First-principles data

At the r²SCAN level, ThTaN3 (Pm-3m) shows an electrons per atom (filled shells, Th 6d) of 1.5, a band centre from the valence band top (filled shells, Th 6d) of -3.64 eV, an electrons per atom (filled shells, Th 5f) of 0.6, a band centre from the valence band top (filled shells, Th 5f) of -2.19 eV, an electrons per atom (filled shells, Ta 5d) of 2.5 and a band centre from the valence band top (filled shells, Ta 5d) of -4.53 eV.
According to r2SCAN+rVV10, Na3CePa2Te6 (C2/m) has an electrons per atom (filled shells, Ce 5d) of 1.9, an electrons per atom (filled shells, Ce 4f) of 1.2, a band centre from the Fermi level (filled shells, Ce 4f) of -0.68 eV, an electrons per atom (filled shells, Pa 6d) of 2.5, an electrons per atom (filled shells, Pa 5f) of 1.9 and a band centre from the Fermi level (filled shells, Pa 5f) of -0.76 eV.
According to r²SCAN, scheelite-type YVO4 (I41/a) has an electrons per atom (filled shells, Y 4d) of 1.1, a band centre from the valence band top (filled shells, Y 4d) of -3.01 eV, an electrons per atom (filled shells, V 3d) of 2.9, a band centre from the valence band top (filled shells, V 3d) of -3.33 eV, an electrons per atom (filled shells, O 2p) of 4.8 and a band centre from the valence band top (filled shells, O 2p) of -2.24 eV.
According to r²SCAN, tetragonal InYCa2O (No. 123) has an electrons per atom (filled shells, Y 4d) of 1.9, a band centre from the Fermi level (filled shells, Y 4d) of -2.36 eV, an electrons per atom (filled shells, In 5s) of 1.4, a band centre from the Fermi level (filled shells, In 5s) of -5.59 eV, an electrons per atom (filled shells, In 5p) of 3.4 and a band centre from the Fermi level (filled shells, In 5p) of -1.45 eV.
At the r²SCAN level, orthorhombic Ga6Mn2Hf3 (No. 59) shows an electrons per atom (filled shells, Hf 5d) of 3.2, a band centre from the Fermi level (filled shells, Hf 5d) of -2.39 eV, an electrons per atom (filled shells, Mn 3d) of 5.7, a band centre from the Fermi level (filled shells, Mn 3d) of -2.69 eV, an electrons per atom (filled shells, Ga 4s) of 1.1 and a band centre from the Fermi level (filled shells, Ga 4s) of -6.91 eV.
According to r²SCAN, orthorhombic In2PdEu (No. 63) has an electrons per atom (filled shells, In 5s) of 1.1, a band centre from the Fermi level (filled shells, In 5s) of -5.86 eV, an electrons per atom (filled shells, In 5p) of 2.0 and a band centre from the Fermi level (filled shells, In 5p) of -2.66 eV.
According to r²SCAN, AuZn3 (Pm-3n) has an electrons per atom (filled shells, Au 5d) of 9.7, a band centre from the Fermi level (filled shells, Au 5d) of -5.52 eV, an electrons per atom (filled shells, Zn 3d) of 10 and a band centre from the Fermi level (filled shells, Zn 3d) of -7.88 eV.
At the r²SCAN level, tetragonal Mg8Sc (No. 139) shows an electrons per atom (filled shells, Sc 3d) of 2.4 and a band centre from the Fermi level (filled shells, Sc 3d) of -1.00 eV.
According to r²SCAN, ScP3O9 (Cc) has an electrons per atom (filled shells, Sc 3d) of 1.1, a band centre from the valence band top (filled shells, Sc 3d) of -3.31 eV, an electrons per atom (filled shells, P 3p) of 1.1, a band centre from the valence band top (filled shells, P 3p) of -5.67 eV, an electrons per atom (filled shells, O 2p) of 5.0 and a band centre from the valence band top (filled shells, O 2p) of -2.77 eV.
According to r²SCAN, trigonal TaZrBiO6 (No. 163) has an electrons per atom (filled shells, Bi 6s) of 1.8, a band centre from the valence band top (filled shells, Bi 6s) of -8.68 eV, an electrons per atom (filled shells, Bi 6p) of 1.1, a band centre from the valence band top (filled shells, Bi 6p) of -4.67 eV, an electrons per atom (filled shells, Zr 4d) of 1.7 and a band centre from the valence band top (filled shells, Zr 4d) of -4.14 eV.
According to r²SCAN, monoclinic SnSc6Se5 (No. 12) has an electrons per atom (filled shells, Sc 3d) of 1.9, a band centre from the Fermi level (filled shells, Sc 3d) of -3.12 eV, an electrons per atom (filled shells, Sn 5s) of 1.4, a band centre from the Fermi level (filled shells, Sn 5s) of -8.05 eV, an electrons per atom (filled shells, Sn 5p) of 3.4 and a band centre from the Fermi level (filled shells, Sn 5p) of -2.28 eV.
According to r²SCAN, Ni2Lu Laves phase has an electrons per atom (filled shells, Lu 5d) of 2.4, a band centre from the Fermi level (filled shells, Lu 5d) of -2.76 eV, an electrons per atom (filled shells, Lu 4f) of 14, a band centre from the Fermi level (filled shells, Lu 4f) of -4.66 eV, an electrons per atom (filled shells, Ni 3d) of 8.8 and a band centre from the Fermi level (filled shells, Ni 3d) of -1.96 eV.
At the r²SCAN level, monoclinic In2La4S (No. 12) shows an electrons per atom (filled shells, La 5d) of 2.0, a band centre from the Fermi level (filled shells, La 5d) of -1.62 eV, an electrons per atom (filled shells, La 4f) of 0.1, a band centre from the Fermi level (filled shells, La 4f) of -1.46 eV, an electrons per atom (filled shells, In 5s) of 1.2 and a band centre from the Fermi level (filled shells, In 5s) of -5.17 eV.
At the r2SCAN+U level, Pu2Br2Cl3 (C2/m) shows an electrons per atom (filled shells, Pu 6d) of 1.5, an electrons per atom (filled shells, Pu 5f) of 5.6, a band centre from the Fermi level (filled shells, Pu 5f) of -1.40 eV, an electrons per atom (filled shells, Br 4p) of 5.3, a band centre from the Fermi level (filled shells, Br 4p) of -4.22 eV and an electrons per atom (filled shells, Cl 3p) of 5.3.
According to r2SCAN+U, trigonal UTlNaCl6 (No. 163) has an electrons per atom (filled shells, Cl 3p) of 5.4 and a band centre from the valence band top (filled shells, Cl 3p) of -2.42 eV.
At the r²SCAN level, orthorhombic In2PbS4 (No. 62) shows an electrons per atom (filled shells, S 3p) of 4.7 and a band centre from the valence band top (filled shells, S 3p) of -2.08 eV.
At the r2SCAN+U level, orthorhombic MoLiSiO4 (No. 63) shows an electrons per atom (filled shells, Mo 4d) of 4.1, a band centre from the valence band top (filled shells, Mo 4d) of -2.96 eV, an electrons per atom (filled shells, Si 3p) of 0.9, a band centre from the valence band top (filled shells, Si 3p) of -5.64 eV, an electrons per atom (filled shells, O 2p) of 5.1 and a band centre from the valence band top (filled shells, O 2p) of -4.19 eV.
At the r2SCAN+U level, Cs2MnSn3O8 (R3m) shows an electrons per atom (filled shells, Sn 5p) of 0.9, a band centre from the valence band top (filled shells, Sn 5p) of -5.00 eV, an electrons per atom (filled shells, O 2p) of 5.1 and a band centre from the valence band top (filled shells, O 2p) of -3.56 eV.
According to r2SCAN+rVV10, trigonal HgAg2Rb3Cl9 (No. 164) has an electrons per atom (filled shells, Rb 4p) of 6.0, a band centre from the Fermi level (filled shells, Rb 4p) of -9.71 eV, an electrons per atom (filled shells, Ag 4d) of 9.5, a band centre from the Fermi level (filled shells, Ag 4d) of -3.56 eV, an electrons per atom (filled shells, Hg 5d) of 9.9 and a band centre from the Fermi level (filled shells, Hg 5d) of -6.37 eV.
At the r²SCAN level, orthorhombic SnPdLa2 (No. 38) shows an electrons per atom (filled shells, Sn 5s) of 1.3, a band centre from the Fermi level (filled shells, Sn 5s) of -7.21 eV, an electrons per atom (filled shells, Sn 5p) of 3.0 and a band centre from the Fermi level (filled shells, Sn 5p) of -1.72 eV.
At the r2SCAN+rVV10 level, monoclinic Bi4Ga2In3 (No. 12) shows an electrons per atom (filled shells, Bi 6s) of 1.7, a band centre from the Fermi level (filled shells, Bi 6s) of -10.72 eV, an electrons per atom (filled shells, Bi 6p) of 3.1 and a band centre from the Fermi level (filled shells, Bi 6p) of -2.80 eV.
According to r2SCAN+rVV10, tetragonal ZnAgBaSb2 (No. 119) has an electrons per atom (filled shells, Ba 5p) of 6.0, a band centre from the Fermi level (filled shells, Ba 5p) of -13.92 eV, an electrons per atom (filled shells, Ag 4d) of 9.8, a band centre from the Fermi level (filled shells, Ag 4d) of -4.97 eV, an electrons per atom (filled shells, Zn 3d) of 10 and a band centre from the Fermi level (filled shells, Zn 3d) of -7.54 eV.
According to r²SCAN, Y6C2Se2S (C2/m) has an electrons per atom (filled shells, Y 4d) of 2.0, an electrons per atom (filled shells, C 2p) of 3.4, a band centre from the Fermi level (filled shells, C 2p) of -2.27 eV, an electrons per atom (filled shells, Se 4p) of 4.6, a band centre from the Fermi level (filled shells, Se 4p) of -4.58 eV and an electrons per atom (filled shells, S 3p) of 4.6.
According to r2SCAN+rVV10, triclinic LiSiH6I (No. 1) has an electrons per atom (filled shells, Si 3p) of 2.5, a band centre from the valence band top (filled shells, Si 3p) of -2.25 eV, an electrons per atom (filled shells, H 1s) of 1.1, a band centre from the valence band top (filled shells, H 1s) of -3.73 eV, an electrons per atom (filled shells, I 5p) of 5.7 and a band centre from the valence band top (filled shells, I 5p) of -0.47 eV.